Calculated properties

| Formula | Space group | Method | Result |
|---|---|---|---|
| SrLaCo2Si2 | P4mm | r²SCAN | mean net atomic charge of Sr from Bader analysis 1.23 e; mean net atomic charge of La from Bader analysis 1.05 e; mean net atomic charge of Co from Bader analysis -0.62 e; mean net atomic charge of Si from Bader analysis -0.52 e |
| Ti2V5W5 | P3m1, trigonal | r²SCAN | mean net atomic charge of Ti from Bader analysis 1.15 e; mean net atomic charge of V from Bader analysis 0.57 e; mean net atomic charge of W from Bader analysis -1.03 e |
| Zr5FeBi2 | Pbam, orthorhombic | r²SCAN | mean net atomic charge of Zr from Bader analysis 1.09 e; mean net atomic charge of Fe from Bader analysis -2.15 e; mean net atomic charge of Bi from Bader analysis -1.66 e |
| Ba2AgNi3F12 | C2/m | r2SCAN+U | mean net atomic charge of Ag from Bader analysis 1.23 e; mean net atomic charge of Ba from Bader analysis 1.75 e; mean net atomic charge of Ni from Bader analysis 1.49 e; mean net atomic charge of F from Bader analysis -0.77 e |
| CaY3S4 | Pmmm, orthorhombic | r²SCAN | mean net atomic charge of Ca from Bader analysis 1.44 e; mean net atomic charge of Y from Bader analysis 1.75 e; mean net atomic charge of S from Bader analysis -1.67 e |
| C20H44Li2N4 | P-1, triclinic | r2SCAN+rVV10 | mean net atomic charge of Li from Bader analysis 0.89 e; mean net atomic charge of C from Bader analysis 0.18 e; mean net atomic charge of N from Bader analysis -1.22 e; mean net atomic charge of H from Bader analysis -0.01 e |
| SrAlF5 | I4/m | r²SCAN | mean net atomic charge of Sr from Bader analysis 1.76 e; mean net atomic charge of Al from Bader analysis 2.64 e; mean net atomic charge of F from Bader analysis -0.88 e |
| KTlHfTe3 | P2_1/m, monoclinic | r2SCAN+rVV10 | mean net atomic charge of K from Bader analysis 0.79 e; mean net atomic charge of Tl from Bader analysis 0.45 e; mean net atomic charge of Hf from Bader analysis 1.86 e; mean net atomic charge of Te from Bader analysis -1.03 e |
| ScCrO3 | Pnma, orthorhombic | r2SCAN+U | mean net atomic charge of Sc from Bader analysis 2.10 e; mean net atomic charge of Cr from Bader analysis 1.86 e; mean net atomic charge of O from Bader analysis -1.32 e |
| Bi6MnSe10 | R-3m, rhombohedral | r2SCAN+rVV10 | mean net atomic charge of Bi from Bader analysis 1.10 e; mean net atomic charge of Mn from Bader analysis 1.18 e; mean net atomic charge of Se from Bader analysis -0.78 e |
| La2YFeSn | P4/mmm, tetragonal | r²SCAN | mean net atomic charge of La from Bader analysis 0.92 e; mean net atomic charge of Y from Bader analysis 1.48 e; mean net atomic charge of Fe from Bader analysis -1.33 e; mean net atomic charge of Sn from Bader analysis -1.98 e |
| LiBa2Pb6 | Fm-3m | r²SCAN | mean net atomic charge of Li from Bader analysis 0.87 e; mean net atomic charge of Ba from Bader analysis 1.18 e; mean net atomic charge of Pb from Bader analysis -0.54 e |
| Ba3Mg4In4 | Immm, orthorhombic | r²SCAN | mean net atomic charge of Ba from Bader analysis 1.14 e; mean net atomic charge of Mg from Bader analysis 1.17 e; mean net atomic charge of In from Bader analysis -2.03 e |
| Zr3NiRh2Al3 | P-62m, hexagonal | r²SCAN | mean net atomic charge of Zr from Bader analysis 1.57 e; mean net atomic charge of Ni from Bader analysis -2.97 e; mean net atomic charge of Rh from Bader analysis -2.47 e; mean net atomic charge of Al from Bader analysis 1.07 e |
| Ga2Al2Sn | P4/mbm | r²SCAN | mean net atomic charge of Ga from Bader analysis -0.70 e; mean net atomic charge of Al from Bader analysis 0.65 e; mean net atomic charge of Sn from Bader analysis 0.09 e |
| Zr6BiSb | Pm-3 | r²SCAN | mean net atomic charge of Zr from Bader analysis 0.54 e; mean net atomic charge of Bi from Bader analysis -1.54 e; mean net atomic charge of Sb from Bader analysis -1.70 e |